{"formula": "gaseous AuI", "case": "name: gold monoiodide", "xc": "ωB97X-D3(BJ)", "Au-I distance [Å]": 2.491}